Computed values

formula; case; method; remark; proposed-path peak energy vs. separately adsorbed products [eV]
Cl transfer to the surface (SiCl4* → SiCl3* + Cl*) on the Si-terminated Mo3Si(110) slab with a preadsorbed F layer of 14.8 atoms nm⁻²; slab cell with a surface area of 1.35 nm²; RPBE//rev-vdW-DF2; "the surface itself rearranges; the layer rearranges into a higher form than its reference, and a lower one may exist; the layer has a lower arrangement that the search missed; the barrier may be too high, as the path starts above the reactants' lowest state; may include a further rebuilding of the surface; no saddle was found on the path"; 1.83